DFT results

Task: estimate the r²SCAN result for In3AlBa (space group #107).
Answer: formation energy -0.45 eV per atom

Task: estimate the r²SCAN result for Sc3Co (space group P63/mmc) (on the lattice of Sc3Sn) (remark: doubtful: the run may have ended in a false, metastable or unconverged electronic or spin state).
Answer: total magnetic moment per atom 0.58 Bohr magnetons per atom

Task: estimate the rev-vdW-DF2 result for KSi (space group P3m1).
Answer: N(E) within ~0.2 eV of EF 0.373 states/eV per atom and mean carrier speed at the Fermi energy 3.422 10⁵ m/s

Task: estimate the r²SCAN result for CuScSe2 (space group P4/mmm).
Answer: resistivity–mean free path product in the basal plane 22.09 10⁻¹⁶ Ω m² and c-axis resistivity scaling figure of merit (ρ0λ) 24.34 10⁻¹⁶ Ω m²

Q: What does r2SCAN+D4 give for Bi2Sb4O8Te (space group #2)?
A: The mean atomic volume is 20.2 Å3/atom.

Q: What does r2SCAN+rVV10 give for SnTi4AgC2 (space group #187)?
A: The mean atomic volume is 14.4 Å3/atom.

Task: estimate the PBEsol result for ZnAu3W2 (space group #123) (remark: without LO-TO splitting).
Answer: top zone-centre optical mode 172 cm⁻¹

Task: estimate the PBEsol result for Cd3S2Se (space group Immm).
Answer: mass per unit volume 6.498 g/cc, ⟨dNN⟩ 2.692 Å, unit-cell parameter a 3.857 Å, b 5.481 Å, c-axis lattice parameter 11.61 Å and average distance from the Cd site to its 6 nearest neighbors 2.736 Å

Task: estimate the HSE06 result for IrRuW2 (space group #139).
Answer: N(E) within ~0.2 eV of EF 0.560 states/eV per atom and mean carrier speed at the Fermi energy 7.450 10⁵ m/s

Q: What does r²SCAN give for Al3NP2 (space group #156) (at 5 GPa) (remark: without LO-TO splitting)?
A: The top zone-centre optical mode is 718 cm⁻¹.

Q: What does r2SCAN+SOC give for Li2NaAsBr6 (space group #148)?
A: The formation energy is -1.33 eV per atom.

Q: What does r²SCAN give for Au2Mg2Cs2SeS3 (space group #8)?
A: The highest zone-center phonon frequency of the computed cell is 369.9 cm⁻¹ and the ΔE_mix vs. Cmme CsMgAuS2 and Cmme CsMgAuSe2 is 1.610 meV/atom.

Task: estimate the r²SCAN result for ordered Rb1.5Na1.5As (space group #166) (remark: doubtful).
Answer: reciprocal of the direction-averaged inverse hole effective mass 1.851 m_e

Task: estimate the PBEsol result for GaCoHfMg (space group #216) (remark: without LO-TO splitting).
Answer: top zone-centre optical mode 291 cm⁻¹

Q: What does r²SCAN give for Pb7S2Se2Te3 (space group R-3m) (remark: without LO-TO splitting)?
A: The top zone-centre optical mode is 214 cm⁻¹.

Task: estimate the HSE06 result for VB2 (space group R-3m) (+1.6% uniaxial strain along [0001]).
Answer: N(E) within ~0.2 eV of EF 0.142 states/eV per atom, energy difference ΔE with respect to the unstrained lattice 3.762 meV/atom and axial stress under uniaxial loading (tensile positive) 9.248 GPa